Simulation summary

ωB97M-V/SMD//B3LYP-D4 with no outer waters gives the reaction between neutral C3H4N2 and the [Cu(C3H4N2)(H2O)3]⁺ cation in water that yields [Cu(C3H4N2)2]⁺ and releases 3 H2O (ligand, in any protonation state: pyrazole) (remark: this method missed its lab check; the method's mean absolute error on like measurements is 8.1 log units) a common logarithm of the equilibrium binding constant at 25 °C of 6.0 and a standard reaction free energy ΔG° at 25 °C of -34.3 kJ mol⁻¹.